Simulation summary

[SOGGA] SrMg2Rh [Cmcm], (001) surface, 4.0 Å film: DOS near EF (about ±0.2 eV) = 0.482 states/eV per atom
[MS-B86bl] Au3InSb2 [I4/mmm]: DOS near EF (about ±0.2 eV) = 0.414 states/eV per atom
[HSE06] NiYMg2 [No. 63]: DOS near EF (about ±0.2 eV) = 0.470 states/eV per atom
[r2SCAN+D3(BJ)-ATM] InSc2N(001) surface [No. 63], slab thickness = 6.7 Å: DOS near EF (about ±0.2 eV) = 0.545 states/eV per atom
[BEEF-vdW] CoPTe(100) surface [No. 31], slab thickness = 9.0 Å: DOS near EF (about ±0.2 eV) = 0.581 states/eV per atom
[r2SCAN] EuPd3 [Pm-3m], (111) surface, 4.7 Å film: DOS near EF (about ±0.2 eV) = 1.874 states/eV per atom, degree of spin polarisation around EF = 72.17 %, maximum local spin moment = 6.386 Bohr magnetons
[optB88-vdW] CuY3Mg3Si2(10-10) surface [No. 189], slab thickness = 18.5 Å: DOS near EF (about ±0.2 eV) = 0.411 states/eV per atom
[PBEsol] Cu5Si [P-62m], (10-10) surface, 11.4 Å film: DOS near EF (about ±0.2 eV) = 0.376 states/eV per atom
[HSE06] Cu2Pt(11-20) surface [No. 164], slab thickness = 8.0 Å: DOS near EF (about ±0.2 eV) = 0.382 states/eV per atom
[SG4] ZnZr5 [No. 123]: DOS near EF (about ±0.2 eV) = 1.321 states/eV per atom
[HSE06] hexagonal zirconium monoxide [No. 189]: DOS near EF (about ±0.2 eV) = 0.018 states/eV per atom
[HSEsol] NbHf2TiC4(11-20) surface [No. 160], slab thickness = 4.8 Å: DOS near EF (about ±0.2 eV) = 0.303 states/eV per atom